- orthorhombic Ta3MoC4 (space group Pmmm): r²SCAN+SOC formation energy -0.52 eV/atom
- TiTaCu2 (space group P-6m2): r2SCAN resistivity times mean free path, ρλ (along c) 8.602 10⁻¹⁶ Ω m²
- orthorhombic Sc2TaRu3Si3 (space group Amm2): HSE06 theoretical band gap 0.00 eV
- InGa4P2As3 (space group R3m): LAK (remark: doubtful: it includes the strain energy of another functional's geometry) formation energy -0.48 eV/atom
- tetragonal CsIn4Cl5 (space group I4/m): r2SCAN (remark: without LO-TO splitting) highest zone-center phonon frequency 162 cm-1
- rhombohedral ordered GaSe0.5S0.5 (space group R3m), -1% equibiaxial strain in (0001): BLYP+D3(BJ) theoretical smallest direct gap 1.568 eV
- orthorhombic LiAgO (space group Cmmm): MACE-MPA-0 (machine-learned potential) bulk modulus 77 GPa
- rhombohedral Sc3In3GaN7 (space group R3m), +0.5% equibiaxial strain in (0001): r2SCAN lowest optical phonon at the zone centre (negative if imaginary) 65.74 cm⁻¹, mean electronic relative permittivity 8.809, long-wavelength refractive index (mean over directions) 2.968